First-principles data

[ωB97M-V/SMD//B3LYP-D4] first intermediate in the aqueous cleavage of the Al-N bond of Al(OH)2(H2O)-NHAl(OH)2(H2O) (a cluster model of AlN) by oxalic acid, 3 further explicit waters, etchant at 1 mol/L, a path on which the metal first binds the new group; at this point: with the bond whole and a new group other than water on the metal: WBI of the Al–N bond to the leaving group = 0.43, IAO-derived charge of the aluminum center = 1.45 e, q_IAO(leaving N) = -1.04 e